DFT results

Task: estimate the r2SCAN+rVV10 result for Cs4PaO5 (I4).
Answer: net spin moment 0.10 μB/atom

Task: estimate the r²SCAN result for Ni8Pd2Cu (P-1).
Answer: net spin moment 0.59 μB/atom

Task: estimate the r²SCAN result for Mg4NiRh (P4/mmm).
Answer: net spin moment 0.00 μB/atom

Q: What does r2SCAN+U give for NiVF6 (P-1)?
A: The net spin moment is 0.00 μB/atom.

Task: estimate the r2SCAN+rVV10 result for TlRuH2Cl8 (P-1).
Answer: net spin moment 0.00 μB/atom

Q: What does r2SCAN+U+rVV10 give for Tl3Mn2Br3Cl4 (Immm)?
A: The net spin moment is 0.00 μB/atom.

Q: What does r²SCAN give for NiPd14Ga (Amm2)?
A: The net spin moment is 0.28 μB/atom.

Task: estimate the r²SCAN result for 4H-BaRhO3 (P63/mmc).
Answer: net spin moment 0.20 μB/atom

Q: What does r²SCAN give for Fe3PdP8 (P2/m)?
A: The net spin moment is 0.08 μB/atom.

Q: What does r²SCAN give for Y3NiRh2 (P-3m1)?
A: The net spin moment is 0.00 μB/atom.

Q: What does r²SCAN give for Sc8AgTe3 (Pm)?
A: The net spin moment is 0.01 μB/atom.

Q: What does r²SCAN give for Nb5MnRu10B4 (P4/m)?
A: The net spin moment is 0.15 μB/atom.

Q: What does r²SCAN give for Hf3Zr3Al2 (R32)?
A: The net spin moment is 0.05 μB/atom.

Q: What does r²SCAN give for Sr2InTiS5 (Cmc21)?
A: The net spin moment is 0.00 μB/atom.

Task: estimate the r²SCAN result for K3MnO3Se (R3c).
Answer: net spin moment 0.00 μB/atom

Task: estimate the r²SCAN result for RbCr(SeO4)2 (P-3).
Answer: net spin moment 0.00 μB/atom

Task: estimate the r²SCAN result for AgMn2S4 (P2/m).
Answer: net spin moment 1.00 μB/atom

Task: estimate the r²SCAN result for LaY3Ru (Cm).
Answer: net spin moment 0.01 μB/atom

Task: estimate the r2SCAN+rVV10 result for C11H15NO7S2V (P-1).
Answer: net spin moment 0.03 μB/atom

Q: What does r2SCAN+U give for AgCu2RuF8 (P-1)?
A: The net spin moment is 0.00 μB/atom.

Task: estimate the r²SCAN result for Fe2Ni8Ir (C2/m).
Answer: net spin moment 1.13 μB/atom

Task: estimate the r2SCAN+U result for SrLa3Fe4O12 (Pm).
Answer: net spin moment 0.00 μB/atom

Task: estimate the r2SCAN+rVV10 result for Sr2RhPdBi2 (Ibam).
Answer: net spin moment 0.00 μB/atom

Q: What does r²SCAN give for Mn2Ni5Pt (Pbam)?
A: The net spin moment is 1.38 μB/atom.